| formula | space group | functional | bulk modulus [GPa] |
|---|---|---|---|
| cubic NbVW₂ intermetallic | F4̄3m | MACE-MPA-0 (machine-learned potential) | 287 |